DFT results

Crystal & Symmetry & Method & Sommerfeld coefficient γ in r2SCAN, with any correction for spin-orbit coupling [mJ/(mol K²)] \\
\hline
trigonal Mg2ZrN2 & P-3m1 & r²SCAN with the coupling to phonons & 3.63 \\
rhombohedral Ti4CN3 & R-3m & r²SCAN with the coupling to phonons & 10.51 \\